DFT results

ScZr3 (P4/mmm), in the YZr3 lattice | r2SCAN | mean distance to the closest neighbouring atom 3.197 angstrom | average nearest-neighbor distance at the 12-coordinate Sc site 3.388 angstrom
CsCdSb (P4/nmm), in the CsCdAs lattice | r2SCAN | mean distance to the closest neighbouring atom 3.143 angstrom | average nearest-neighbor distance at the 4-coordinate Sb site 2.902 angstrom
SiSn (P-6m2), (0001)-plane biaxial strain: +2%, cell clamped out of plane | r2SCAN | mean distance to the closest neighbouring atom 2.513 angstrom | distance from silicon to the closest atom in its first coordination shell 2.384 angstrom | distance from Si to its farthest first-shell neighbor 2.641 angstrom
wurtzite zinc sulfide, strained +2.25% in shear between [0001] and [11-20] | r2SCAN | mean distance to the closest neighbouring atom 2.331 angstrom | distance from sulfur to the closest atom in its first coordination shell 2.331 angstrom | distance from S to its farthest first-shell neighbor 2.337 angstrom
MnSeF (P3m1), strained +0.75% in shear between [11-20] and [1-100] | r²SCAN+rVV10 | mean distance to the closest neighbouring atom 2.267 angstrom | distance from fluorine to the closest atom in its first coordination shell 2.150 angstrom | distance from F to its farthest first-shell neighbor 2.171 angstrom
HfZr2RuN4 (P-6m2), in the HfZr2TiN4 lattice | r2SCAN | mean distance to the closest neighbouring atom 2.230 angstrom | average nearest-neighbor distance at the 6-coordinate Ru site 2.219 angstrom
silicon carbide (Cmmm), (001)-plane biaxial strain: +1.6%, cell clamped out of plane | r²SCAN+D3(BJ) | mean distance to the closest neighbouring atom 1.629 angstrom | distance from carbon to the closest atom in its first coordination shell 1.375 angstrom | distance from C to its farthest first-shell neighbor 1.375 angstrom
Rb2SeCl4IBr (I4mm), +0.75% shear strain between [100] and [001] | r2SCAN | mean distance to the closest neighbouring atom 2.758 angstrom | distance from selenium to the closest atom in its first coordination shell 2.424 angstrom | distance from Se to its farthest first-shell neighbor 2.761 angstrom
NaMoCl6 (R-3), +3% uniaxial deformation along [0001], cell otherwise fixed | r2SCAN | mean distance to the closest neighbouring atom 2.403 angstrom | distance from chlorine to the closest atom in its first coordination shell 2.339 angstrom | distance from Cl to its farthest first-shell neighbor 2.339 angstrom
LiNbO3-type zinc metatitanate (R3c), -4.5% uniaxial deformation along [0001], cell otherwise fixed | r2SCAN | mean distance to the closest neighbouring atom 1.882 angstrom | distance from titanium to the closest atom in its first coordination shell 1.858 angstrom | distance from Ti to its farthest first-shell neighbor 1.858 angstrom
Ta5Rh (P4/mmm), (001)-plane biaxial strain: +2%, cell clamped out of plane | r2SCAN | mean distance to the closest neighbouring atom 2.849 angstrom | distance from tantalum to the closest atom in its first coordination shell 2.825 angstrom | distance from Ta to its farthest first-shell neighbor 3.323 angstrom
platinum digermanide (Fm-3m), in the PtSn2 lattice | r2SCAN | mean distance to the closest neighbouring atom 2.808 angstrom | average nearest-neighbor distance at the 4-coordinate Ge site 2.808 angstrom
tetragonal YC2 (I4/mmm), +2% biaxial strain in the (001) plane, other dimensions held | r2SCAN | mean distance to the closest neighbouring atom 1.677 angstrom | distance from carbon to the closest atom in its first coordination shell 1.293 angstrom | distance from C to its farthest first-shell neighbor 1.293 angstrom
Au3CuAg2 (C2/m) | PBEsol | mean distance to the closest neighbouring atom 2.794 angstrom | length of lattice vector a 9.000 angstrom | unit-cell edge length b 3.948 angstrom | unit-cell edge length c 5.695 angstrom | lattice parameter β (conventional cell) 108.6 degrees | mean nearest-neighbour (NN) distance of copper for a coordination number of 12 2.813 angstrom
Si3C (R3m), at 7.5 GPa | r2SCAN | mean distance to the closest neighbouring atom 1.987 angstrom | distance from silicon to the closest atom in its first coordination shell 1.883 angstrom | distance from Si to its farthest first-shell neighbor 2.304 angstrom
SrCuGa (P4/nmm), on the lattice of SrRhGa | PBEsol | mean distance to the closest neighbouring atom 2.726 angstrom | average nearest-neighbor distance at the 4-coordinate Cu site 2.495 angstrom